Relaxed structures from a DFT study of interstitial Be at the As core of the 90° Shockley partial in GaAs (F-43m)

They can include metastable forms and reference structures, such as a clean host or a free molecule. Learned potentials proposed many of the starting structures, and made any amorphous part.

The defect in the dipole's cell (As288BeGa288, charge +1, net moment 1 μB), relaxed in r2SCAN:
577
Lattice="19.6274 -19.6999 0.0151 21.968 19.6999 -0.0305 0 0 16.0337" pbc="T T T"
As 20.437 -16.828 0.02
Ga 22.726 -15.999 0.018
As 15.683 -13.533 0.019
As 22.619 -13.546 0.011
Ga 18.003 -12.71 0.019
As 10.982 -10.266 0.028
As 17.967 -10.25 0.012
Ga 13.313 -9.424 0.004
Ga 20.285 -9.434 0.007
As 20.315 -6.976 0.004
Ga 29.434 -6.286 -0.001
Ga 22.631 -6.154 -0.002
Ga 8.6 -6.127 0.021
Ga 15.698 -6.144 0.003
As 29.412 -3.867 -0.005
As 8.51 -3.667 0.023
As 15.822 -3.686 -0.003
Ga 3.821 -2.871 0.021
Ga 18.18 -2.868 -0.001
As 18.518 -0.422 -0.003
Ga 1.13 0.418 0.028
As 35.45 2.832 0.01
As 21.139 2.872 -0.009
As 14.356 3.005 -0.009
Ga 23.472 3.706 -0.013
Ga 37.765 3.71 0.002
Ga 16.641 3.76 -0.005
As 30.606 6.086 0.023
As 16.708 6.196 0
As 23.583 6.161 -0.007
Ga 32.944 6.941 0.01
Ga 19.005 6.996 -0.007
Ga 25.915 6.969 -0.002
As 19.025 9.442 -0.003
As 25.95 9.432 -0.002
Ga 14.424 10.225 0.019
Ga 21.324 10.266 -0.007
Ga 28.277 10.251 0.01
As 14.404 12.678 0.034
As 21.286 12.722 -0.007
As 28.251 12.718 -0.002
Ga 16.698 13.478 -0.011
Ga 23.591 13.542 -0.009
As 23.483 15.998 -0.014
Ga 18.867 16.814 -0.018
Ga 31.666 -3.092 0.05
As 3.475 -0.417 0.078
Ga 7.908 0.413 0.07
Ga 30.591 3.596 0.059
As 31.58 -0.663 0.206
Ga 13.89 0.623 0.256
Ga 11.633 0.617 1.32
Be 33.08 -1.333 1.569
Ga 12.176 -6.061 1.949
As 12.236 -3.576 1.86
Ga 24.307 0.424 1.926
As 10.97 2.938 1.9
Ga 8.711 7.024 1.946
As 16.991 -16.817 2.028
Ga 19.294 -15.985 2.026
As 19.173 -13.534 2.019
As 26.053 -13.498 1.99
Ga 14.474 -12.754 2.027
Ga 21.476 -12.715 2.013
As 14.465 -10.269 2.015
As 21.434 -10.261 2.009
As 28.316 -10.242 1.984
Ga 30.631 -9.484 1.996
Ga 9.818 -9.402 2.033
Ga 16.799 -9.437 2.018
Ga 23.733 -9.438 2.006
As 16.834 -6.968 2.021
As 23.75 -6.987 2.004
As 30.613 -7.044 1.994
As 9.829 -6.908 2.021
Ga 19.17 -6.154 2.011
Ga 26.052 -6.183 1.997
As 5.031 -3.676 2.032
As 19.294 -3.693 2.014
As 26.127 -3.728 1.997
Ga 35.282 -2.951 2.045
Ga 21.629 -2.859 1.996
Ga 28.421 -2.934 2.003
Ga 14.674 -2.817 1.981
As 28.657 -0.471 1.984
As 34.979 -0.527 2.019
As 21.952 -0.411 1.979
Ga 17.484 0.425 2.021
Ga 39.306 0.432 1.99
As 4.246 2.875 2.006
As 17.712 2.879 1.999
As 24.633 2.869 1.981
Ga 34.184 3.539 2.028
Ga 20.019 3.704 1.997
Ga 27.01 3.658 1.987
Ga 6.497 3.762 1.966
Ga 13.214 3.828 1.971
As 34.107 6.049 2.009
As 27.089 6.129 1.995
As 13.271 6.246 1.997
As 20.128 6.158 1.997
Ga 29.44 6.928 2.032
Ga 15.574 6.998 2.004
Ga 22.437 6.988 1.997
As 15.58 9.438 2.013
As 22.474 9.446 1.999
As 29.465 9.419 2.013
Ga 17.876 10.246 2.002
Ga 24.79 10.268 2
As 17.84 12.693 2.003
As 24.765 12.73 1.999
Ga 20.127 13.531 1.999
Ga 27.084 13.562 2.004
As 20.013 15.984 1.993
Ga 22.297 16.816 1.99
As 21.993 19.274 1.994
Ga 32.894 -6.225 2.056
Ga 7.35 -2.803 2.068
As 15.189 -0.402 2.06
Ga 4.657 0.429 2.071
As 31.722 2.726 2.101
As 32.874 -3.669 2.15
As 7.04 -0.347 2.207
Ga 30.928 0.386 2.37
As 11.757 -0.366 3.652
Ga 11.18 -2.762 3.918
Ga 27.565 0.406 3.941
Ga 9.861 3.811 3.93
As 9.85 6.241 3.943
As 20.447 -16.823 4.031
Ga 22.736 -15.99 4.026
As 15.691 -13.535 4.027
As 22.623 -13.541 4.018
Ga 18.009 -12.712 4.022
Ga 24.912 -12.718 4.008
As 10.982 -10.274 4.03
As 17.972 -10.256 4.018
As 24.867 -10.273 4.006
Ga 27.161 -9.474 3.993
Ga 13.303 -9.397 4.01
Ga 20.288 -9.439 4.014
As 20.317 -6.983 4.011
As 27.156 -7.041 3.996
As 13.321 -6.906 3.987
Ga 29.462 -6.323 4.003
Ga 22.627 -6.156 4.006
Ga 15.675 -6.114 4.022
Ga 8.674 -6.016 4.03
As 29.458 -3.91 3.976
As 22.735 -3.702 4.003
As 15.769 -3.645 4.03
As 8.699 -3.506 4.035
Ga 3.795 -2.882 4.026
Ga 25.044 -2.882 3.999
Ga 18.149 -2.849 4.014
As 3.466 -0.425 4.026
As 25.282 -0.428 3.987
As 38.248 -0.418 4.017
Ga 1.147 0.425 4.013
Ga 20.85 0.426 4.012
Ga 35.934 0.426 4.03
As 28.139 2.818 4.02
As 35.462 2.848 4.029
As 14.288 2.88 3.957
As 21.148 2.874 3.997
As 7.58 2.998 3.992
Ga 16.582 3.697 3.998
Ga 23.483 3.704 3.988
Ga 37.78 3.712 4.001
As 16.681 6.152 4.004
As 23.594 6.165 3.995
Ga 32.943 6.93 4.012
Ga 12.141 7.027 3.999
Ga 18.984 6.968 4
Ga 25.926 6.984 3.994
As 19.013 9.42 4.003
As 12.131 9.456 4.002
As 25.971 9.454 3.999
Ga 14.429 10.239 4.009
Ga 21.313 10.253 4.003
Ga 28.303 10.291 4.007
As 14.413 12.688 4.037
As 21.278 12.708 4.003
As 28.309 12.777 4.001
Ga 16.71 13.475 4.023
Ga 23.581 13.531 4.001
As 23.466 15.986 3.997
Ga 18.893 16.82 4.015
As 36.278 -3.786 4.078
As 18.5 -0.404 4.065
Ga 14.056 0.411 4.051
Ga 30.579 3.578 4.102
As 30.6 6.072 4.06
Ga 31.654 -2.999 4.223
Ga 8.068 0.611 4.28
As 31.146 -0.609 4.723
Ga 10.322 0.609 5.342
As 28.842 -0.615 5.753
As 10.946 2.93 5.911
As 16.985 -16.819 6.045
Ga 19.29 -15.987 6.038
As 19.171 -13.534 6.031
As 26.048 -13.5 6.025
Ga 14.514 -12.702 6.028
Ga 21.476 -12.717 6.025
As 21.434 -10.262 6.019
As 28.31 -10.254 5.998
As 14.485 -10.235 6.013
Ga 30.61 -9.476 6.023
Ga 9.818 -9.405 6.032
Ga 16.815 -9.424 6.02
Ga 23.734 -9.44 6.009
As 16.847 -6.964 6.013
As 23.752 -6.991 6.008
As 30.603 -7.046 6.025
As 9.828 -6.912 6.031
Ga 19.178 -6.151 6.014
Ga 26.057 -6.2 6.003
Ga 12.172 -6.062 6.011
As 26.125 -3.754 5.999
As 5.007 -3.704 6.022
As 19.297 -3.695 6.009
As 12.225 -3.571 6.006
Ga 28.425 -3.018 5.968
Ga 21.63 -2.864 6.008
Ga 35.095 -2.932 6.035
Ga 7.316 -2.826 6.019
As 34.826 -0.473 5.966
As 21.942 -0.416 6.017
Ga 24.252 0.445 6.003
Ga 39.356 0.435 6.009
As 4.24 2.882 6.019
As 17.693 2.872 6.006
As 24.61 2.884 6.003
Ga 13.235 3.727 5.968
Ga 20.012 3.694 6
Ga 26.97 3.702 5.992
Ga 34.26 3.689 6.047
Ga 6.503 3.761 6.022
As 34.162 6.15 6.019
As 13.259 6.174 5.986
As 20.122 6.152 6.004
As 27.074 6.16 6.007
Ga 8.711 7.008 5.964
Ga 15.552 6.983 6.002
Ga 22.435 6.978 6
Ga 29.423 6.959 6.035
As 15.569 9.43 6.013
As 22.471 9.436 6.005
As 29.459 9.438 6.017
Ga 17.874 10.222 6.011
Ga 24.787 10.254 6.004
As 17.85 12.665 6.018
As 24.757 12.713 6.003
Ga 20.131 13.525 6.011
Ga 27.073 13.54 6
As 20.035 15.98 6.017
Ga 22.315 16.821 6.012
As 22.052 19.285 6.013
Ga 32.894 -6.268 6.072
As 32.874 -3.836 6.132
Ga 14.634 -2.787 6.056
As 6.776 -0.409 6.101
Ga 4.49 0.425 6.058
Ga 17.319 0.429 6.066
As 31.925 2.828 6.129
As 14.925 -0.335 6.195
Ga 32.58 0.451 6.411
As 10.199 -0.394 7.657
Ga 10.823 -2.788 7.918
As 25.472 -0.418 7.924
Ga 27.859 0.425 7.87
Ga 35.941 0.381 7.94
Ga 9.875 3.777 7.929
As 20.448 -16.823 8.044
Ga 22.735 -15.989 8.038
As 15.685 -13.53 8.037
As 22.63 -13.535 8.029
Ga 18.005 -12.708 8.035
Ga 24.91 -12.675 8.018
As 10.981 -10.258 8.042
As 17.969 -10.248 8.029
As 24.879 -10.233 8.015
Ga 13.313 -9.42 8.02
Ga 20.288 -9.432 8.023
Ga 27.182 -9.435 8.002
As 20.318 -6.973 8.021
As 27.199 -6.988 8.008
As 13.35 -6.945 7.995
Ga 22.635 -6.151 8.014
Ga 29.502 -6.198 8.023
Ga 8.6 -6.126 8.036
Ga 15.697 -6.142 8.02
As 36.239 -3.789 8.019
As 8.51 -3.665 8.039
As 15.818 -3.684 8.015
As 22.752 -3.691 8.009
As 29.56 -3.742 8.009
Ga 3.827 -2.873 8.044
Ga 18.175 -2.867 8.018
Ga 25.071 -2.862 7.996
As 18.51 -0.42 8.018
As 38.249 -0.434 7.999
Ga 20.829 0.43 8.004
As 35.459 2.822 8.037
As 7.631 2.885 8.004
As 21.135 2.876 8.009
As 28.18 2.859 7.968
As 14.355 3.004 8.006
Ga 23.468 3.712 8.005
Ga 37.77 3.713 8.023
Ga 16.639 3.763 8.007
As 30.602 6.104 8.036
As 9.842 6.209 7.962
As 16.706 6.2 8.008
As 23.58 6.165 8.011
Ga 12.14 6.985 7.988
Ga 19.004 6.994 8.011
Ga 25.912 6.974 8.015
Ga 32.942 6.953 8.02
As 12.134 9.415 7.995
As 19.025 9.44 8.019
As 25.949 9.435 8.015
Ga 14.429 10.214 8.026
Ga 21.324 10.263 8.012
Ga 28.276 10.253 8.023
As 21.289 12.716 8.016
As 28.251 12.719 8.012
Ga 16.692 13.47 8.009
Ga 23.593 13.538 8.013
As 23.49 15.993 8.015
Ga 18.864 16.803 8.013
As 3.493 -0.418 8.109
Ga 1.159 0.423 8.073
Ga 7.909 0.412 8.085
Ga 30.589 3.62 8.076
As 14.405 12.652 8.058
Ga 31.87 -3.005 8.193
Ga 13.89 0.622 8.272
As 32.438 -0.621 8.695
Ga 11.633 0.615 9.337
As 34.707 -0.608 9.805
As 12.235 -3.573 9.878
As 28.752 -0.471 9.921
Ga 24.312 0.429 9.944
As 10.97 2.935 9.916
As 16.994 -16.817 10.046
Ga 19.297 -15.982 10.045
As 19.174 -13.531 10.036
As 26.048 -13.504 10.007
Ga 14.473 -12.746 10.04
Ga 21.478 -12.711 10.03
As 14.466 -10.263 10.031
As 21.438 -10.258 10.024
As 28.305 -10.258 10.001
Ga 30.613 -9.509 10.008
Ga 9.818 -9.397 10.049
Ga 16.799 -9.434 10.034
Ga 23.739 -9.432 10.021
As 30.601 -7.083 10.009
As 16.835 -6.965 10.037
As 23.762 -6.98 10.016
As 9.829 -6.905 10.037
Ga 19.17 -6.152 10.026
Ga 26.065 -6.173 10.007
Ga 12.176 -6.058 9.966
As 19.294 -3.691 10.029
As 26.153 -3.717 10
Ga 35.105 -3.025 10.031
Ga 21.629 -2.857 10.01
Ga 28.456 -2.929 10.003
Ga 14.672 -2.816 9.999
As 21.956 -0.408 9.996
Ga 17.48 0.429 10.042
Ga 39.29 0.431 10.018
As 4.247 2.872 10.027
As 17.709 2.884 10.015
As 24.632 2.874 9.997
Ga 34.157 3.568 10.028
Ga 20.017 3.706 10.017
Ga 27.008 3.666 10.005
Ga 6.497 3.758 9.983
Ga 13.213 3.825 9.987
As 27.088 6.136 10.012
As 34.103 6.07 10.017
As 13.271 6.241 10.013
As 20.126 6.159 10.017
Ga 29.436 6.943 10.047
Ga 8.704 7.012 9.962
Ga 15.575 6.991 10.018
Ga 22.436 6.988 10.017
As 15.58 9.426 10.027
As 22.474 9.445 10.019
As 29.463 9.428 10.028
Ga 17.871 10.246 10.023
Ga 24.791 10.266 10.019
As 17.832 12.694 10.027
As 24.768 12.726 10.019
Ga 20.121 13.525 10.019
Ga 27.087 13.559 10.022
As 20.01 15.978 10.018
Ga 22.294 16.815 10.012
As 21.982 19.273 10.019
Ga 32.886 -6.306 10.104
As 5.036 -3.679 10.053
Ga 7.354 -2.806 10.086
As 15.186 -0.4 10.08
Ga 4.667 0.428 10.097
As 31.702 2.773 10.123
As 32.856 -3.879 10.207
As 7.049 -0.349 10.227
Ga 31.001 0.401 10.375
As 11.754 -0.366 11.671
Ga 11.18 -2.762 11.937
Ga 27.642 0.392 11.907
Ga 9.862 3.806 11.947
As 20.448 -16.824 12.048
Ga 22.736 -15.991 12.044
As 15.679 -13.543 12.04
As 22.62 -13.543 12.035
Ga 18.001 -12.718 12.037
Ga 24.909 -12.721 12.025
As 10.983 -10.266 12.046
As 17.969 -10.26 12.033
As 24.861 -10.276 12.022
Ga 27.155 -9.48 12.009
Ga 13.305 -9.392 12.027
Ga 20.286 -9.441 12.028
As 20.318 -6.984 12.024
As 27.148 -7.047 12.011
As 13.322 -6.902 12.005
Ga 29.455 -6.337 12.008
Ga 22.629 -6.155 12.017
Ga 15.677 -6.112 12.039
Ga 8.676 -6.018 12.049
As 29.448 -3.923 11.989
As 22.742 -3.699 12.01
As 15.771 -3.643 12.047
Ga 3.797 -2.884 12.043
Ga 25.053 -2.876 11.997
Ga 18.151 -2.847 12.03
As 3.462 -0.427 12.044
As 25.335 -0.424 11.981
As 38.092 -0.429 11.961
Ga 1.141 0.423 12.03
Ga 20.856 0.425 12.03
Ga 35.708 0.412 11.96
As 28.147 2.82 12.028
As 14.287 2.882 11.976
As 21.149 2.874 12.015
As 35.423 2.856 12.02
As 7.58 2.993 12.009
Ga 16.582 3.698 12.017
Ga 23.485 3.703 12.007
Ga 37.761 3.699 12.007
As 9.848 6.233 11.958
As 16.679 6.153 12.025
As 23.596 6.164 12.014
Ga 32.942 6.941 12.027
Ga 12.138 7.018 12.014
Ga 18.982 6.968 12.02
Ga 25.928 6.982 12.015
As 12.128 9.442 12.015
As 19.012 9.42 12.022
As 25.972 9.452 12.018
Ga 14.437 10.195 12.04
Ga 21.312 10.252 12.022
Ga 28.304 10.29 12.027
As 21.277 12.707 12.021
As 28.31 12.775 12.021
Ga 16.683 13.493 12.037
Ga 23.58 13.529 12.018
As 23.468 15.984 12.014
Ga 18.849 16.819 12.013
As 36.224 -3.755 12.066
As 8.701 -3.508 12.054
As 18.503 -0.402 12.082
Ga 14.054 0.413 12.071
Ga 30.565 3.619 12.117
As 30.595 6.101 12.076
As 14.419 12.622 12.069
Ga 31.658 -3.037 12.184
Ga 8.071 0.609 12.299
As 31.146 -0.632 12.639
Ga 10.325 0.609 13.366
As 28.861 -0.633 13.755
As 10.947 2.931 13.93
As 16.967 -16.823 14.047
Ga 19.278 -15.995 14.048
As 19.162 -13.541 14.045
As 26.045 -13.506 14.042
Ga 14.513 -12.702 14.044
Ga 21.468 -12.723 14.04
As 21.426 -10.269 14.035
As 28.302 -10.265 14.013
As 14.485 -10.235 14.028
Ga 30.604 -9.49 14.031
Ga 16.815 -9.424 14.036
Ga 23.726 -9.447 14.024
As 30.586 -7.065 14.037
As 16.849 -6.964 14.028
As 23.74 -6.997 14.023
Ga 19.18 -6.151 14.028
Ga 26.043 -6.207 14.013
Ga 12.174 -6.062 14.029
As 26.101 -3.759 14.007
As 5.008 -3.705 14.039
As 19.304 -3.695 14.022
As 12.227 -3.571 14.025
Ga 28.4 -3.036 13.969
Ga 21.639 -2.864 14.019
Ga 7.317 -2.827 14.038
As 34.771 -0.465 14.014
As 21.966 -0.417 14.025
Ga 24.287 0.435 14.004
Ga 39.263 0.423 13.976
As 4.239 2.879 14.035
As 17.693 2.872 14.025
As 24.617 2.879 14.018
Ga 13.236 3.728 13.988
Ga 20.013 3.692 14.017
Ga 26.978 3.689 14.008
Ga 6.502 3.757 14.039
As 13.258 6.174 14.006
As 20.123 6.151 14.022
As 27.079 6.151 14.026
As 34.16 6.156 14.032
Ga 8.708 7 13.978
Ga 15.554 6.975 14.031
Ga 22.436 6.976 14.018
As 15.572 9.419 14.048
As 22.472 9.435 14.023
As 29.459 9.439 14.04
Ga 17.87 10.23 14.025
Ga 24.788 10.252 14.022
As 17.842 12.676 14.024
As 24.757 12.712 14.02
Ga 20.123 13.533 14.022
Ga 27.074 13.538 14.018
As 20.018 15.99 14.013
Ga 22.301 16.825 14.014
As 21.99 19.284 13.998
Ga 9.82 -9.407 14.053
As 9.83 -6.913 14.051
Ga 32.88 -6.293 14.068
As 32.843 -3.866 14.122
Ga 35.053 -2.924 14.053
Ga 14.635 -2.787 14.074
As 6.777 -0.411 14.119
Ga 4.49 0.423 14.072
Ga 17.32 0.428 14.083
As 31.911 2.845 14.119
Ga 34.242 3.697 14.054
Ga 29.424 6.961 14.061
As 14.926 -0.334 14.213
Ga 32.521 0.463 14.314
As 10.198 -0.395 15.679
Ga 10.823 -2.789 15.937
As 25.479 -0.426 15.946
Ga 27.878 0.401 15.892
Ga 9.875 3.78 15.948
Ga 24.898 -12.693 16.034
As 24.857 -10.257 16.032
Ga 27.156 -9.473 16.017
As 27.142 -7.04 16.024
As 13.352 -6.948 16.013
As 36.243 -3.782 16.016
As 22.747 -3.694 16.027
Ga 25.065 -2.866 16.015
As 38.228 -0.425 16.006
Ga 20.841 0.425 16.012
Ga 35.911 0.395 15.996
As 28.185 2.841 15.988
As 7.633 2.886 16.021
As 9.843 6.213 15.979
Ga 12.14 6.99 16.007
As 12.132 9.423 16.012
